monoclinic hafnium oxide in #14, Ti_Hf–F_i center, in its lowest form at each charge by HSE06 hybrid DFT (remark: the supercell may bias an open shell's anisotropy; it may have changed its form; not checked against measurements) => strain-induced shift in formation energy under +2% in-plane biaxial strain on (001), q = -2, EF = E_VBM -68 meV
HF-mediated Si–O bond hydrolysis in Si(OH)2F–OSiH3 (SiO2 cluster model) in water, 3 further explicit waters, etchant at 1 mol/L, associative path by ωB97M-V/SMD//B3LYP-D4 (remark: this method missed its lab check; the change with temperature is unreliable) => Gibbs free energy barrier at 80 °C (largest rise from the reactants or any preceding minimum) 79.1 kJ mol⁻¹, log10 of the Eyring rate constant per bond (s⁻¹) at 80 °C and 1 M etchant 1.2
a-InGaZnO4 obtained at a quenching rate of 270 K ps⁻¹, In atom (bonded to 5 O and 1 H; to 6 O without the defect; 2.04 Å from the defect) at an O vacancy holding one H (charge +1; as H on metal; the missing O was bonded to 2 In and 2 Zn; nearest metals Zn at 1.7 Å, Zn at 2.0 Å, In at 2.1 Å, In at 3.0 Å and In at 3.5 Å) by r2SCAN meta-GGA (remark: not checked against measurements; a learned potential made the glass; without the cell's charged background, about 0.2 eV higher per unit of positive charge; with the core hole its sign may differ) => initial-state In 1s binding energy relative to the average for indium in the defect-free film 0.09 eV, defect-induced initial-state shift in the In 1s binding energy of the same atom 0.46 eV
a-TiO2 with an OH site density of 4.1 sites/nm², reaction HfCl4 → HfCl4* (between the inhibitors) at a full inhibitor layer of 3-hexyne (bound by hexyne + H* → C6H11*; 2.7 per nm²), 1.46 nm² cell by r2SCAN+rVV10 (remark: not checked against measurements; one patch of a glass that a learned potential made) => ΔEr for forming the adsorbed products from the non-interacting reactants -1.87 eV
H transfer from adsorbed C2H5 to the Ni/Si-terminated NiSi(010) surface (unit cell with b < a < c) to give C2H4* and H* by r2SCAN+rVV10//rev-vdW-DF2 (remark: the same calculation in rev-vdW-DF2 missed its lab check) => activation energy from the adsorbed reactant 1.35 eV
NbNiAs2 in #62, r2SCAN structure, axes b < a < c by LAK + Boltzmann transport with a constant relaxation time (remark: the same calculation in r2SCAN missed its lab check on Hall coefficients for a constant mean free path) => ordinary RH at 295 K (H ∥ a, low-field limit, negative if electron-like) 7.72 ×10⁻¹⁰ m³/C, ordinary Hall effect (OHE) coefficient in a weak b-axis magnetic field at 295 K (negative for electrons) 2.13 ×10⁻¹⁰ m³/C, ordinary weak-field Hall coefficient at 295 K with the field along the c axis (negative for electron-like carriers) -1.03 ×10⁻¹⁰ m³/C, ordinary RH at 295 K (low-field limit, directional average, negative if electron-like) 2.94 ×10⁻¹⁰ m³/C
amorphous indium gallium zinc oxide with an atomic ratio of In:Ga:Zn = 3:2:1, Zn atom (bonded to 5 O; 2.83 Å from the defect) at interstitial H (charge -1; as H on metal; nearest metals In at 1.7 Å, Zn at 2.8 Å, In at 3.1 Å, Ga at 3.2 Å and Ga at 3.2 Å) by HSE06 on r2SCAN geometries (remark: such values missed their lab check; a learned potential made the glass; usually not the lowest form at this charge) => electric quadrupole interaction constant C_Q(⁶⁷Zn) 18.8 MHz
antimony- and nitrogen-doped TiO2 anatase (2 Sb in place of titanium and 2 N in place of oxygen in 8 formula units), lowest arrangement found, stress-free, space group Pmm2 by r2SCAN+rVV10 (remark: not checked against measurements) => mean bond distance around Ti 1.957 Å, shortest bond distance involving titanium 1.920 Å, effective number of neighbours coordinating titanium 5.9, maximum deviation of titanium from its ideal crystallographic position 0.14 Å, mean bond distance around Sb 2.008 Å, shortest bond distance involving antimony 1.971 Å
SiO2 on Si(111), Si atom (bonded to 3 O at 1.61 to 1.65 Å and 1 Si at 2.45 Å; 1.2 Å from the defect's centre; 5.4 Å into the amorphous SiO2 from the interface) at an O vacancy (charge 0; 5.6 Å into the amorphous SiO2 from the interface) in a stack by r2SCAN ΔSCF on HSE06 geometries (remark: atoms' shifts narrowly missed their lab check; one small model of the interface; the frozen core made Si's shifts 12% too large in test molecules; includes this model's interface dipole) => Si 2p core-level shift relative to the mean binding energy inside defect-free Si 3.44 eV
a-Ta2O5 with an OH site density of 4.7 sites/nm², tetrakis(dimethylamido)hafnium adsorbed on a full inhibitor layer of butanethiol (bound by BuSH + OH* → C4H9S* + H2O; 3.1 per nm²), 1.27 nm² cell by r2SCAN+rVV10 (remark: not checked against measurements; one patch of a glass that a learned potential made; the slab has a lower form) => molecular ΔE_ads (negative for binding) -1.56 eV
Ti-for-Si substitution in the TiN(001)/a-SiO2/TiN(001) stack (excess O: 1.7 nm⁻²), 2.1 Å from the electrode's outer plane at interface 1, at a site bonded to 1 N + 3 O, 8.6×10¹³ per cm² by LAK (remark: one site in one model; only its sign was checked against measurements) => change in n-type Schottky barrier height, ΔSBH_n (positive with rising EWF) 0.25 eV
SiH2OC(CH3)(CHC(CH3)(O)) adsorbed on the Mo(321) surface by RPBE//rev-vdW-DF2 (remark: the same calculation in rev-vdW-DF2 missed its lab check) => formation energy ΔEf with respect to gaseous CH4, H2O, SiH4 and H2 3.54 eV
the gas-phase dissociative ionization e⁻ + GeMe2(NH2)2 → GeMe2(NH2) + NH2⁺ + 2 e⁻ by B2GP-PLYP-D3(BJ)//ωB97X-D3(BJ) (remark: not checked against measurements) => thermochemical threshold Eth(0 K) 14.79 eV
the reaction CH3NH* → CH2NH* + H* on Si-terminated hexagonal MoSi2(10-11) by RPBE//rev-vdW-DF2 => activation energy from the adsorbed reactant 1.57 eV
amorphous-phase Ga2O3, O atom (bonded to 3 Ga; 2.47 Å from the defect) at an O vacancy (charge +2; the missing O was bonded to 3 Ga; nearest metals Ga at 1.8 Å, Ga at 2.2 Å, Ga at 2.4 Å, Ga at 2.4 Å and Ga at 3.2 Å) by HSE06 on r2SCAN geometries (remark: such values missed their lab check; a learned potential made the glass; includes a lasting rearrangement of the glass) => ¹⁷O quadrupolar coupling constant C_Q 5.74 MHz
rutile-type TiO2, (101) film strained 25% of the way to the lattice of MoO2, space group P1 by r2SCAN+rVV10 (remark: not checked against measurements; its symmetry isn't settled) => mean bond distance around Ti 1.958 Å, shortest bond distance involving titanium 1.909 Å, effective number of neighbours coordinating titanium 5.9, maximum deviation of titanium from its ideal crystallographic position 0.06 Å, maximum deviation of oxygen from its ideal crystallographic position 0.02 Å
Al2O3 on As-terminated In0.5Ga0.5As(001), In atom (bonded to 1 O at 2.25 Å and 3 As at 2.59 to 2.65 Å; bonded to the added O; 5.5 Å into the In0.5Ga0.5As from the interface) at O on As's site with added H (charge 0; 4.4 Å into the In0.5Ga0.5As from the interface) in a stack by HSE06 hybrid DFT (remark: one small model of the interface; the alloy is an ordered stand-in) => ground-state In partial charge from intrinsic atomic orbitals 0.47 e
gaseous NbI by ωB97M-V//PBE0-D3(BJ) => energy of the broken-symmetry triplet relative to the quintet 57.8 kJ/mol
GaN (gallium nitride) in #186, wurtzite structure, under a constant hydrostatic pressure of 4 GPa, in tension along [2-1-10], other stresses relaxed, stress and strain counted from the hydrostatic state by r2SCAN meta-GGA => tensile Cauchy stress σ at a strain of 26.2% 38.6 GPa
one Ti atom filling a single Al vacancy 2.5 Å beneath the Al/Sc-terminated (111) facet of Al3Sc by rev-vdW-DF2 (remark: this method missed its lab check on pure metals) => energy to replace one aluminum atom with titanium using the elemental solids as reservoirs 0.78 eV, impurity segregation energy, E(this site) − E(same site type 4.9 Å deep) -0.08 eV
c-C5H6/IrAl(110) (Al/Ir-terminated) by rev-vdW-DF2 (remark: this method missed its lab check on binding energies) => G_ads (harmonic), 10 Pa, 200 °C -0.65 eV, G_ads (harmonic), 10 Pa, 300 °C -0.36 eV, G_ads (harmonic), 10 Pa, 400 °C -0.07 eV
Co + Sr system (two neutral atoms in free space), lowest electronic state found, relative to the separate atoms by scalar-relativistic PBE0 (remark: not checked against measurements) => interatomic potential at 1.2 Å 37.79 eV, interatomic potential at 1.3 Å 22.81 eV, interatomic potential at 1.4 Å 13.59 eV, interatomic potential at 1.5 Å 8.051 eV, interatomic potential at 1.6 Å 4.853 eV, interatomic potential at 1.8 Å 1.934 eV
a-SiO2 with an OH site density of 4.1 sites/nm², reaction O-H* + Ru(EtCp)(dmpd) → O-Ru(EtCp)* + Hdmpd (Ru(EtCp)(dmpd) = (2,4-dimethylpentadienyl)(ethylcyclopentadienyl)ruthenium) at a full inhibitor layer of (dimethylamino)trimethylsilane (bound by SiMe3(NMe2) + H* → SiC3H9* + C2H7N; 2.8 per nm²), 1.45 nm² cell by r2SCAN+rVV10 (remark: not checked against measurements; from a constrained structure, not a true saddle; one patch of a glass that a learned potential made; the slab has a lower form) => ETS − E(separated reactants) 2.18 eV, energy barrier with respect to the adsorbed state 2.76 eV, change in transition-state energy on inhibition, inhibited minus uninhibited, most favourable site on each surface 2.74 eV
the reaction NH3* + Cl* → NH2* + HCl* on Si-terminated CoSi2(111) by harmonic transition-state theory on r2SCAN+rVV10//rev-vdW-DF2 (remark: the same calculation in rev-vdW-DF2 missed its lab check on barriers; a lower minimum lies just before the saddle) => log10 of the site-normalized forward rate constant in s⁻¹ at unit coverages, 200 °C 1.0, log10 of the site-normalized forward rate constant in s⁻¹ at unit coverages, 300 °C 3.1, log10 of the site-normalized forward rate constant in s⁻¹ at unit coverages, 400 °C 4.6